Simulation summary

r2SCAN with independent particles and HSE06's gap, at long wavelengths predicts that orthorhombic AgHgVO4 (Fdd2) (gap: HSE06, wavelength: 355, thickness: 500) has a zero-frequency IPA refractive index n(0) of 2.22 and a zero-frequency birefringence at the independent-particle level of 0.110. r2SCAN with independent particles and HSE06's gap, at long wavelengths gives HgC12F23 (P-1) (gap: HSE06, wavelength: 589, thickness: 500) a zero-frequency IPA refractive index n(0) of 1.50 and a zero-frequency birefringence at the independent-particle level of 0.188. r2SCAN+U with independent particles and HSE06's gap, at long wavelengths gives rhombohedral CoZr4(AsO4)6 (R-3) (gap: HSE06, wavelength: 589, thickness: 500) a zero-frequency IPA refractive index n(0) of 1.73 and a zero-frequency birefringence at the independent-particle level of 0.002. r2SCAN with independent particles and HSE06's gap, at long wavelengths gives triclinic Ag5CuV2O8 (P1) (gap: HSE06, wavelength: 589, thickness: 500) a zero-frequency IPA refractive index n(0) of 2.42 and a zero-frequency birefringence at the independent-particle level of 0.101. r2SCAN+U with independent particles and HSE06's gap, at long wavelengths predicts that tetragonal CoGeTeO6 (P42nm) (gap: HSE06, wavelength: 589, thickness: 500) has a zero-frequency IPA refractive index n(0) of 2.06 and a zero-frequency birefringence at the independent-particle level of 0.096. r2SCAN with independent particles and HSE06's gap, at long wavelengths gives RbMgBO3 (P213) (gap: HSE06, wavelength: 589, thickness: 500) a zero-frequency IPA refractive index n(0) of 1.57 and a zero-frequency birefringence at the independent-particle level of 0.000. r2SCAN with independent particles and HSE06's gap, at long wavelengths predicts that rhombohedral BaSrZrNbO6 (R-3) (gap: HSE06, wavelength: 589, thickness: 500) has a zero-frequency IPA refractive index n(0) of 2.25 and a zero-frequency birefringence at the independent-particle level of 0.495. r2SCAN+U with independent particles and HSE06's gap, at long wavelengths gives tetragonal Ni3MnO4 (I4/mmm) (gap: HSE06, wavelength: 589, thickness: 500) a zero-frequency IPA refractive index n(0) of 2.18 and a zero-frequency birefringence at the independent-particle level of 0.055. r2SCAN with independent particles and r2SCAN's gap, at long wavelengths gives chalcopyrite ZnGeP2 (I-42d) (gap: own, wavelength: 589, thickness: 500) a zero-frequency IPA refractive index n(0) of 3.29 and a zero-frequency birefringence at the independent-particle level of 0.025. As measured, it has a refractive index of 3.09 (chalcopyrite) and a size of the birefringence of 0.04 (chalcopyrite, approximate).